With r²SCAN, we obtain for a (010) film of Mn2Ag2AlS6 (about 10 Å thick (on the ordered crystal's own axes)) a largest spin moment on one atom of 3.583 μB.
With r2SCAN+D3(BJ)-ATM, we obtain for Ba2CuWO6 (space group I4/mmm) a largest spin moment on one atom of 0.711 μB.
Calculations on titanium-site niobium in HfTi₂Pt₄Sb₄ (space group I4̄2m) (1 in 8) with HSE06 yield a largest spin moment on one atom of 0.670 μB.
Calculations on SrMgCuF₈ (space group Cm) with mTASK yield a largest spin moment on one atom of 0.738 μB.
With HISS, we obtain for VAlO3 (space group P21/m) (remark: not the ground state) a largest spin moment on one atom of 1.701 μB.
In experiments on RbVBr3 (P63/mmc), the ordered moment is 1.53 μB (for V, neutron diffraction). With r²SCAN, we obtain for RbVBr₃ (space group P6₃/mmc) a largest spin moment on one atom of 2.659 μB.
With HSE06, we obtain for Fe2TlSe2 (space group I4/mmm) a largest spin moment on one atom of 3.272 μB.
With MS0, we obtain for Rb₁₁SrK₄Zn₈Ge₈ (space group Cm) (remark: doubtful) a largest spin moment on one atom of 0.011 μB.
Calculations on a (110) slab of SrLaCoH₆ (space group F4̄3m) (7.7 Å film) with HISS yield a largest spin moment on one atom of 1.457 μB.
With r²SCAN, we obtain for La₃TiAlS₇ (space group P6₃) a largest spin moment on one atom of 1.315 μB.
With r²SCAN, we obtain for the (11-20) surface of La2NiTiO6 (space group R-3) (8.3 Å film) (remark: not the ground state) a largest spin moment on one atom of 1.649 μB.
With r2SCAN+D3(BJ)-ATM, we obtain for SrV2O5 (space group P21/m) a largest spin moment on one atom of 0.764 μB.
Calculations on BaMnPtO6 (space group P312) with r2SCAN+rVV10 yield a largest spin moment on one atom of 2.377 μB.
With r²SCAN, we obtain for copper-site nickel in CuAs₃O₈ (space group C2/m) (1 in 4) a largest spin moment on one atom of 1.718 μB.
Calculations on Sr8RuIrO12 (space group R-3) with r²SCAN yield a largest spin moment on one atom of 1.894 μB and an energy of mixing from Sr4IrO6 and Sr4RuO6 in the R-3c structure of -4.893 meV/atom.
Calculations on a (001) surface slab of Ir₂O₂F₃ (about 11 Å thick (on the ordered crystal's own axes), with Br for the outermost F) with HSE06 yield a largest spin moment on one atom of 0.906 μB.
Calculations on a (100) slab of europium hydride bromide (space group P4/nmm) (10.1 Å film) with GGA-PBEsol yield a largest spin moment on one atom of 6.739 μB.
Calculations on a (010) slab of monoclinic TbHO₂ (7.3 Å film) with PBEsol+SOC yield a largest spin moment on one atom of 5.783 μB and a largest orbital moment on one atom, in size of 1.615 μB.
With HISS, we obtain for a (100) slab of Sr₂MnO₃Cl (space group P4/nmm) (7.7 Å film) a largest spin moment on one atom of 3.499 μB.
Calculations on the (001) surface of Fe5Ni6Ge (space group Immm) (10.5 Å film) with HSE06 (remark: doubtful: the cells may be in different spin or electronic states, so their differences needn't come from the stated change) yield a largest spin moment on one atom of 3.399 μB.
Calculations on NiV₂F₁₂ (space group P1̄) with r²SCAN yield a largest spin moment on one atom of 1.754 μB.
Calculations on a (101̄0) slab of Cs₂ScCoBr₆ (space group P3̄m1) (6.6 Å film) with GGA-PBEsol yield a largest spin moment on one atom of 1.859 μB.
Calculations on CuMoO4-III (space group P-1) with Hartree-Fock (remark: not the ground state) yield a largest spin moment on one atom of 0.937 μB.
Calculations on a (100) slab of La₃Mn₂N₅ (space group Immm) (5.4 Å film) with HISS (remark: not the ground state) yield a largest spin moment on one atom of 3.287 μB.
Calculations on K₂FeO₆I (space group Fm3̄m) with PBEsol+SOC (remark: not the ground state) yield a largest spin moment on one atom of 3.891 μB and a largest orbital moment on one atom, in size of 0.024 μB.
Calculations on a two-dimensional structure of Ca₂FeO₃Br (space group P4/nmm) (1 layer) with HISS (remark: not the ground state) yield a largest spin moment on one atom of 4.091 μB.
Calculations on a (112̄0) slab of SrCrF₆ (space group R3̄m) (10.7 Å film) with HSE06 (remark: doubtful) yield a largest spin moment on one atom of 1.954 μB.
With vdW-DF2, we obtain for monazite lanthanum chromate(V) a largest spin moment on one atom of 0.853 μB.
With r2SCAN+rVV10, we obtain for Cr substituting for Cu in delafossite LaCuO2 (space group R-3m) (1 in 8) (remark: doubtful: differences from other cells or methods may come from unequal k-meshes, smearings or other settings) a largest spin moment on one atom of 3.350 μB.
With HSE06, we obtain for Mn₈CoNi₃Al₄ (space group P4̄3m) (remark: doubtful) a largest spin moment on one atom of 3.915 μB.
With r2SCAN+D3(BJ), we obtain for strontium-site hafnium (8-fold site) in β-strontium orthosilicate (space group P2₁/c) (1 in 8) (remark: doubtful: differences from other cells or methods may come from unequal k-meshes, smearings or other settings) a largest spin moment on one atom of 0.704 μB.
Calculations on MgV₂O₅ (space group Cmcm) with rev-vdW-DF2+U+SOC yield a largest spin moment on one atom of 1.033 μB and a largest orbital moment on one atom, in size of 0.013 μB.